Calculated properties

compound & symmetry & system & functional & result \\
\hline
orthorhombic Mg5Pt6Al & Immm & point defect Au_Pt (13-fold site), 1/12 substitution & r²SCAN & a-axis lattice constant 4.177 Å; cell parameter along the b axis 7.113 Å; lattice parameter c 12.41 Å; mean dopant–neighbour distance over the 13 closest atoms 2.863 Å; relative change in volume per atom 0.963 % \\
tetragonal LuSi2NbO8 & I-4 & - & r²SCAN & a-axis lattice constant 4.710 Å; lattice parameter c 10.57 Å \\
rhombohedral SrAg3Se3 & R-3 & point defect Au_Ag, 1/12 substitution & r²SCAN & a-axis lattice constant 7.527 Å; lattice parameter c 22.09 Å; mean dopant–neighbour distance over the 7 closest atoms 3.024 Å; relative change in volume per atom 0.376 % \\
Rb2CdGe & Cmcm & P substituting for Ge, 1 in 8 & r²SCAN & a-axis lattice constant 10.97 Å; cell parameter along the b axis 8.454 Å; lattice parameter c 6.358 Å; mean dopant–neighbour distance over the 2 closest atoms 2.564 Å; relative change in volume per atom -1.350 % \\
tetragonal Ti2Ag & I4/mmm & point defect Cd_Ti, dopant: Cd, 10% & r²SCAN & a-axis lattice constant 2.929 Å; lattice parameter c 12.07 Å; mean dopant–neighbour distance over the 12 closest atoms 2.902 Å; relative change in volume per atom 1.057 % \\
tetragonal Y2RhAl8 & P4/mmm & point defect Zn_Al (site 3 of 3), dopant: Zn, 12.5% & r²SCAN & a-axis lattice constant 4.254 Å; lattice parameter c 11.17 Å; mean dopant–neighbour distance over the 11 closest atoms 2.876 Å; relative change in volume per atom -0.310 % \\
monoclinic SrCa2Zn2 & C2/m & point defect Na_Sr, 1/5 substitution & r²SCAN & a-axis lattice constant 4.405 Å; cell parameter along the b axis 16.57 Å; lattice parameter c 4.304 Å; mean dopant–neighbour distance over the 2 closest atoms 3.547 Å; relative change in volume per atom -1.292 % \\
SrMg2PtGe & I4mm & - & r²SCAN & a-axis lattice constant 4.450 Å; lattice parameter c 11.35 Å \\
tetragonal Ba3Pt4Sn4 & I-42m & point defect Ca_Ba, 1/9 substitution & r²SCAN & a-axis lattice constant 8.506 Å; lattice parameter c 8.257 Å; mean dopant–neighbour distance over the 8 closest atoms 3.300 Å; relative change in volume per atom -1.115 % \\
monoclinic RuPSe & P2_1/c & point defect Te_P, dopant: Te, 8.33% & r²SCAN & a-axis lattice constant 5.982 Å; cell parameter along the b axis 5.974 Å; lattice parameter c 6.052 Å; mean dopant–neighbour distance over the 4 closest atoms 2.540 Å; relative change in volume per atom 2.274 % \\
Pb3O4 & Pbam & Br substituting for O (3-fold site), 1 in 16 & r²SCAN & a-axis lattice constant 7.640 Å; cell parameter along the b axis 10.27 Å; lattice parameter c 3.508 Å; mean dopant–neighbour distance over the 3 closest atoms 3.000 Å; relative change in volume per atom 14.37 % \\
tetragonal ordered ZnS0.25Se0.75 & I-42m & - & r²SCAN & a-axis lattice constant 5.599 Å; lattice parameter c 11.17 Å \\
InAlSe3 & Cc & Ge substituting for In, 1 in 6 & r2SCAN+D3(BJ) & a-axis lattice constant 3.907 Å; cell parameter along the b axis 20.25 Å; lattice parameter c 6.417 Å; mean dopant–neighbour distance over the 6 closest atoms 2.708 Å; relative change in volume per atom -0.889 % \\
Mg3La4Co2 & P2/m & - & r²SCAN & a-axis lattice constant 8.116 Å; cell parameter along the b axis 3.730 Å; lattice parameter c 8.912 Å; ρ 5.089 g/cc; ⟨dNN⟩ 2.776 Å; β angle of the conventional unit cell 115.5 ° \\
orthorhombic ordered In0.5Ga0.5P0.5As0.5 & Pmm2 & - & r²SCAN & a-axis lattice constant 4.066 Å; cell parameter along the b axis 4.081 Å; lattice parameter c 11.64 Å \\
orthorhombic Ba2Au5Ag5 & Pmmm & - & r²SCAN & a-axis lattice constant 4.583 Å; cell parameter along the b axis 5.740 Å; lattice parameter c 10.24 Å \\